First-principles data

ScTc2Be9 in P63/mmc, No. 194 by r2SCAN -> mean Bader charge on scandium atoms 1.48 e, mean Bader charge on technetium atoms -1.88 e
Ba2Mg3Ge4 in C2/m by r2SCAN -> elastic constant C11 78.6 GPa, elastic constant C12 25.3 GPa, elastic constant C13 25.1 GPa, elastic constant C22 102 GPa, elastic constant C23 20.9 GPa, elastic constant C33 104 GPa
PtS2 in P63mc by r2SCAN + spin-orbit coupling -> magnitude of the valence-band spin splitting 27 meV, conduction-band spin splitting Δc 1 meV
CoSc2TiO6 in R3, No. 146 by r2SCAN+U -> formation energy -3.20 eV atom⁻¹
ZrNb2Al in P4/mmm, No. 123 by r2SCAN -> principal EFG component Vzz at the Zr site -7.21 ×10²¹ V/m², EFG asymmetry parameter η at the Zr site 0.00, magnitude of e²qQ/h at the Zr site 30.7 MHz, maximum zirconium nuclear quadrupole resonance (NQR) frequency 9.21 MHz, principal EFG component Vzz at the Nb site -4.61 ×10²¹ V/m², EFG asymmetry parameter η at the Nb site 0.27
SnSO4 in P-1 by r2SCAN+rVV10 -> calculated derivative of the smallest direct gap with respect to ln V 2.74 eV, incompressibility K 25.2 GPa
Sc2Pt5Ga in Pbam, No. 55 by r2SCAN -> 3d orbital population per Sc atom (occupied states) 1.8, occupied Sc 3d band centre relative to EF -4.06 eV, 5d orbital population per Pt atom (occupied states) 9.0, occupied Pt 5d band centre relative to EF -4.20 eV, 4s orbital population per Ga atom (occupied states) 1.2, occupied Ga 4s band centre relative to EF -8.11 eV
Pd3Au3Zn2 in P-62m, No. 189 by r2SCAN -> mean atoms-in-molecules (AIM) basin volume for Pd 15.9 Å^3, mean atoms-in-molecules (AIM) basin volume for Au 18.5 Å^3, mean atoms-in-molecules (AIM) basin volume for Zn 10.9 Å^3